First-principles data

amorphous InGaZnO4 of low density (5.24 g/cm³), O atom (bonded to 2 In, 1 Ga and 1 Zn; 3.45 Å from the defect) at interstitial H (charge -1; as H on metal; nearest metals Zn at 1.7 Å, Zn at 1.8 Å, In at 3.1 Å, In at 3.4 Å and Zn at 3.7 Å) by HSE06 on r2SCAN geometries (remark: such values missed their lab check; a learned potential made the glass; the structure isn't a minimum in HSE06; usually not the lowest form at this charge; includes a lasting rearrangement of the glass) -> ¹⁷O quadrupolar coupling constant C_Q -2.89 MHz